| compound | space group | system | theory | remark | result |
|---|---|---|---|---|---|
| Y-doped monoclinic HfO2 (P21/c) with Y on 12.5% of cation sites and charge-compensating vacancies on 3.12% of O sites | - | zero external stress, random alloy modelled by one Hf28Y4O62 SQS | r²SCAN+rVV10 | - | mass density 9.418 g/cm^3; effective infrared-active mode frequency 336 cm-1 |
| bcc Nb | - | Ag on a lattice site | DFT (PBEsol) | this method missed its lab check | relaxation volume -1.1 Å3 |
| Mo(CH3NCH2)(N(CH3)2)3 adsorbed on Mo(111) | - | - | optB88-vdW//rev-vdW-DF2 | the same calculation in rev-vdW-DF2 missed its lab check; some starts fell apart, so it may be short-lived | E_form using solid Mo and CH4, NH3 and H2 gases as references 4.86 eV |
| gas-phase dissociative electron attachment e⁻ + Al(vinyl)Cl → AlCl + C2H3⁻ | - | - | ωB97M-V//ωB97X-D3(BJ) | not checked against measurements | E_th (thermochemical, 0 K) 0.94 eV |
| RuCl2(CO)3* + Si(CH3)3* → RuCl(CO)3* + SiCl(CH3)3* on Ru(0001) | - | - | rev-vdW-DF2 | this method puts whole depositions too far uphill | surface reaction energy ΔE, each adsorbate in its own cell 0.34 eV |
| the gas-phase protolysis Al(CH3CH(CH3)O)(CH3)2 + HCl → Al(CH3CH(CH3)O)(CH3)Cl + CH4 | - | - | PW6B95-D3(BJ)//ωB97X-D3(BJ) | - | enthalpy of reaction at 298 K -172.2 kJ/mol |
| interstitial hydrogen in an amorphous HfO2 stack between TiN(001) electrodes, enriched by 5.2 O per nm² | - | separation of 2.4 Å from the electrode's top atomic plane facing interface 1, areal concentration 8.6×10¹³ cm⁻² | r2SCAN meta-GGA | one site in one model; not checked against measurements | E_f(E_F,electrode) relative to molecular H2 -0.38 eV |
| monoclinic HfO2 | - | vacancy-C pair (Vac(O)–C(O)), charge +1, spin 1/2, on the O site with 4 Hf at a mean 2.20 Å and the O site with 3 Hf at a mean 2.08 Å, about C1 symmetry, nucleus: O with 3 Hf at 2.01 to 2.17 Å, 3.03 Å from the atom with the most spin | DD-PBE0 on HSE06 geometries | this charge is never the stable one | isotropic ¹⁷O hyperfine constant A_iso -4.20 MHz; anisotropic ¹⁷O hyperfine coupling constant b (A∥ = a + 2b) -3.66 MHz; eQV_zz/h at the ¹⁷O nucleus 0.90 MHz; ∫(ρ↑ − ρ↓) dV over the atom's Voronoi cell 0.021 electrons |
| TiN(111) with a full monolayer of O at the next-layer N lattice sites and 1/3 ML H bonded to O | - | aniline adsorbed, 0.93 nm² supercell | transition-state theory on rev-vdW-DF2//r²SCAN+rVV10 | not checked against measurements | Arrhenius E_a for molecular desorption at 250 °C 0.76 eV; 150 °C rate constant for desorption as the intact molecule, as log10(k/s⁻¹) 8.2; 250 °C rate constant for desorption as the intact molecule, as log10(k/s⁻¹) 9.9; 350 °C rate constant for desorption as the intact molecule, as log10(k/s⁻¹) 11.1; 450 °C rate constant for desorption as the intact molecule, as log10(k/s⁻¹) 11.9 |
| rearranged form of bare β-Si3N4(0001), after replacing 2 N by 3 O at 0.7 places per nm² | - | reaction 2 N(surface) + 3 H2O(g) → 3 O(surface) + 2 NH3(g), 1.50 nm² surface cell | rev-vdW-DF2//r²SCAN+rVV10 | not checked against measurements; its edge-sharing tetrahedra may be unusually reactive | average reaction energy from zero to this coverage -4.36 eV |
| reaction Fe(CO)4(PH3)(g) + e⁻ → Fe(CO)4⁻(g) + PH3⁺(g) + e⁻ | - | - | r²SCAN-D4//ωB97X-D3(BJ) | not checked against measurements; the double hybrid and the other functionals disagree | E_th (thermochemical, 0 K) 8.63 eV |
| Be–Ni pair (neutral atoms, isolated) | - | lowest-energy state found, zero impact parameter, as a function of c.m. collision energy | scalar-relativistic CCSD(T) | not checked against measurements | closest-approach distance at 1 eV 1.372 angstrom; closest-approach distance at 3 eV 1.260 angstrom; closest-approach distance at 10 eV 1.068 angstrom; closest-approach distance at 30 eV 0.866 angstrom; closest-approach distance at 100 eV 0.654 angstrom; closest-approach distance at 300 eV 0.466 angstrom |
| BaNi2P2 | I4/mmm | r2SCAN structure | r2SCAN meta-GGA | - | ρ₀λ product along a (constant mean free path approximation) 8.15 ×10⁻¹⁶ Ω m²; ρ₀λ product along c (constant mean free path approximation) 25.0 ×10⁻¹⁶ Ω m²; resistivity-mean free path product ρλ in the constant-λ approximation (from the orientationally averaged conductivity) 10.5 ×10⁻¹⁶ Ω m² |
| decomposition CH3N(C)CH2* → CH2N(C)CH2* + H* over Ni-terminated δ-Ni2Si(100), indexed with b < a < c | - | - | optB88-vdW//rev-vdW-DF2 | the same calculation in rev-vdW-DF2 missed its lab check | activation barrier relative to the adsorbed reactant 0.98 eV |
| h-BN | P6_3/mmc | Pd on the B site | r²SCAN+rVV10 | the spin is unsure | unpaired electron number in the q = +1 state 0.0; unpaired electron number in the q = 0 state 1; unpaired electron number in the q = -1 state 2; unpaired electron number in the q = -2 state 1; unpaired electron number in the q = -3 state 0.0; Pd local moment for q = 0 (PAW sphere) 0.40 Bohr magnetons |
| Si(001)-(2×1) with all other surface sites capped by Br | - | reaction BH3(g) → BH2* + H* (dissociative adsorption) at the two atoms of one dimer (bare Si and bare Si), 2.36 nm² surface cell | HSE06-D3(BJ)//r²SCAN+rVV10 with a ωB97M-V cluster correction | r2SCAN+rVV10 missed its lab check on barriers; a higher saddle may lie on the way; the saddle covers only a later part of the step | activation barrier relative to the start of the reaction pathway -0.01 eV; transition-state energy relative to the separated reactants -2.13 eV; reverse barrier 0.10 eV |